{"formula": "Pb2TeO5", "sg": "C2/c, #15", "xc": "r2SCAN meta-GGA", "energy above hull [meV/atom]": 0.0, "cohesive energy [eV/atom]": 4.02, "density [g/cm³]": 8.70, "formation energy with spin-orbit coupling [eV/atom]": -1.167, "experiment": "density = 8.806 g/cm³ (ottoite, calculated from X-ray cell)"}